DFT results

compound  symmetry  case  theory  remark  result
tetragonal HgPd₅P  P4/mmm  after r2SCAN structural relaxation  LAK  -  resistivity–mean free path product for transport along a, constant-λ approximation 14.5 ×10⁻¹⁶ Ω m²; product of bulk resistivity and electron mean free path for current along c, with constant mean free path 13.3 ×10⁻¹⁶ Ω m²; ρ·λ (constant-MFP model, with ρ taken as 3/Tr σ) 14.1 ×10⁻¹⁶ Ω m²
cubic Rh₇Mg₄As₆  Im3̄m  after r2SCAN structural relaxation  PBEsol  -  ρ₀λ product (constant mean free path approximation) 26.7 ×10⁻¹⁶ Ω m²
tetragonal Au₂YSi₂  I4/mmm  -  r2SCAN  not checked against measurements  resistivity–mean free path product for transport along a, constant-λ approximation 18.2 ×10⁻¹⁶ Ω m²; product of bulk resistivity and electron mean free path for current along c, with constant mean free path 15.5 ×10⁻¹⁶ Ω m²; (ρ₀λ)_avg, average over transport directions, constant mean free path 17.2 ×10⁻¹⁶ Ω m²
orthorhombic InRhCa  Pnma  geometry optimized at the r²SCAN level, axis convention b < a < c  PBEsol  -  resistivity–mean free path product for transport along a, constant-λ approximation 17.4 ×10⁻¹⁶ Ω m²; ρλ along the b axis at constant λ 13.0 ×10⁻¹⁶ Ω m²; product of bulk resistivity and electron mean free path for current along c, with constant mean free path 16.1 ×10⁻¹⁶ Ω m²; ρ·λ (constant-MFP model, with ρ taken as 3/Tr σ) 15.3 ×10⁻¹⁶ Ω m²
B2 BeCu  -  after r2SCAN structural relaxation  PBEsol  -  ρ₀λ product (constant mean free path approximation) 6.36 ×10⁻¹⁶ Ω m²
cubic GaNi₂Sc  Fm3̄m  after r2SCAN structural relaxation  r²SCAN+SOC  -  ρ₀λ product (constant mean free path approximation) 8.76 ×10⁻¹⁶ Ω m²
cubic Ga₂PtLi  Fm3̄m  after r2SCAN structural relaxation  r²SCAN+SOC  -  ρ₀λ product (constant mean free path approximation) 11.8 ×10⁻¹⁶ Ω m²
monoclinic Pt₂LaGe₂  P2₁/c  r2SCAN-relaxed structure, b < c < a  r2SCAN  -  ρ·λ (constant-MFP model, with ρ taken as 3/Tr σ) 20.9 ×10⁻¹⁶ Ω m²
tetragonal NiCaN  P4₂/mmc  after r2SCAN structural relaxation  r2SCAN  -  resistivity–mean free path product for transport along a, constant-λ approximation 9.43 ×10⁻¹⁶ Ω m²; product of bulk resistivity and electron mean free path for current along c, with constant mean free path 343 ×10⁻¹⁶ Ω m²; ρ·λ (constant-MFP model, with ρ taken as 3/Tr σ) 14.0 ×10⁻¹⁶ Ω m²
hexagonal Nb₅Ge₃  -  after r2SCAN structural relaxation  LAK  -  resistivity–mean free path product for transport along a, constant-λ approximation 35.3 ×10⁻¹⁶ Ω m²; product of bulk resistivity and electron mean free path for current along c, with constant mean free path 20.7 ×10⁻¹⁶ Ω m²; ρ·λ (constant-MFP model, with ρ taken as 3/Tr σ) 28.6 ×10⁻¹⁶ Ω m²
WC-type TaN  -  after r2SCAN structural relaxation  HSE06  its Fermi surface is small, so slight doping could change this greatly  resistivity–mean free path product for transport along a, constant-λ approximation 245 ×10⁻¹⁶ Ω m²; product of bulk resistivity and electron mean free path for current along c, with constant mean free path 522 ×10⁻¹⁶ Ω m²; ρ·λ (constant-MFP model, with ρ taken as 3/Tr σ) 298 ×10⁻¹⁶ Ω m²
C14 Laves phase Cu₃Mg₂Si  -  -  PBEsol  not checked against measurements  resistivity–mean free path product for transport along a, constant-λ approximation 20.3 ×10⁻¹⁶ Ω m²; product of bulk resistivity and electron mean free path for current along c, with constant mean free path 9.19 ×10⁻¹⁶ Ω m²; (ρ₀λ)_avg, average over transport directions, constant mean free path 14.5 ×10⁻¹⁶ Ω m²
ZrRu2  P63/mmc  r2SCAN structure  r2SCAN  -  resistivity–mean free path product for transport along a, constant-λ approximation 16.8 ×10⁻¹⁶ Ω m²; product of bulk resistivity and electron mean free path for current along c, with constant mean free path 11.8 ×10⁻¹⁶ Ω m²; ρ·λ (constant-MFP model, with ρ taken as 3/Tr σ) 14.7 ×10⁻¹⁶ Ω m²
cubic ReTi  Pm3̄m  after r2SCAN structural relaxation  HSE06  -  ρ₀λ product (constant mean free path approximation) 6.28 ×10⁻¹⁶ Ω m²
CsCl-type PdCa  -  after r2SCAN structural relaxation  LAK  -  ρ₀λ product (constant mean free path approximation) 16.4 ×10⁻¹⁶ Ω m²
LaNiSi  I41md  r2SCAN structure  r²SCAN+SOC  -  resistivity–mean free path product for transport along a, constant-λ approximation 17.4 ×10⁻¹⁶ Ω m²; product of bulk resistivity and electron mean free path for current along c, with constant mean free path 32.9 ×10⁻¹⁶ Ω m²; ρ·λ (constant-MFP model, with ρ taken as 3/Tr σ) 20.7 ×10⁻¹⁶ Ω m²